Compound; System; Functional; Remark; Optical relative permittivity parallel to a; b-axis optical permittivity; ε∞ along c
anatase TiO2 with 1 Gd for Ti and 1 interstitial H in 16 formula units; lowest arrangement found, stress-free, space group Pm, the ideal anatase cell's axes a ≤ b; PBEsol on r2SCAN+rVV10 geometries; this method missed its lab check; 6.38; 6.47; 5.94
rocksalt CaO with 2 Ca replaced by Zn in a supercell of 16 formula units; one quasi-random cell, stress-free, space group Fmm2, pseudocubic axes a ≤ b ≤ c; DFT (PBEsol); the same calculation in PBEsol on the r2SCAN+rVV10 structure missed its lab check; 4.05; 4.04; 4.04
rutile TiO₂ with 1 Ti replaced by Zn and 1 by W in a supercell of 16 formula units; lowest-energy configuration found, zero stress, Fmm2, ideal rutile axes a ≤ b; DFT (PBEsol); "the same calculation in PBEsol on the r2SCAN+rVV10 structure missed its lab check; its symmetry isn't settled"; 7.18; 7.18; 8.34
Ruddlesden-Popper Sr₅Ti₄O₁₃ supercell (2 f.u.) in which Pb replaces 4 of the Sr atoms; lowest-energy configuration located, stress-free cell, space-group symmetry P1̄, ideal RP axes chosen with a ≤ b; DFT (LDA); the same calculation in PBEsol on the r2SCAN+rVV10 structure missed its lab check; 6.87; 6.50; 6.74